Computed values

Pb3Sn2HgTe6 (Pm), Bi substituting for Pb (site 2 of 3), 1 in 6 | r²SCAN+rVV10 | substitution energy: 0.46 eV
Y5P4Sb (R-3m), C substituting for P (site 1 of 2), 1 in 12 | BEEF-vdW (remark: doubtful: it includes the strain energy of another functional's geometry) | substitution energy: 3.20 eV
Ta3Nb5P8 (Amm2), Ti substituting for Nb (site 3 of 4), 1 in 10 | N12 | substitution energy: 0.04 eV
orthorhombic Sn<sub>2</sub>Ba<sub>3</sub>O<sub>7</sub> (Cmmm, orthorhombic), O-site S (site 4 of 4), 1 out of 14 | SevenNet-0+D3(BJ) (machine-learned potential) | substitution energy: 1.26 eV
MgLa2Sn8 (Cmmm), Ga substituting for Sn (site 2 of 3), 1 in 24 | GGA-PBEsol | substitution energy: 0.24 eV
orthorhombic CaGe<sub>2</sub>O<sub>5</sub>, Ge-site Cr (6-fold site), 1 out of 8 | r²SCAN | substitution energy: -0.87 eV
4H-germanium (P6<sub>3</sub>/mmc, hexagonal), substitutional Cd impurity (site 2 of 2), 1 out of 72 | r²SCAN+rVV10 (remark: doubtful) | substitution energy: 1.33 eV
cubic trichromium silicide (Pm-3n, cubic), Si-site Pd, 1 out of 8 | r²SCAN | substitution energy: 2.52 eV